formula; case; functional; remark; q_stable at EF = EV(monolayer WS2) [e]; lowest-energy charge state when the Fermi level is at the conduction band edge of the WS2 monolayer [e]
W at the Hf site near the interface of a-HfO2 on ML WS2; 5.7 Å deep in the a-HfO2 layer measured from interface 1, bonded to 6 O; TASK; "one site in one model; shallow levels aren't counted"; 2; 1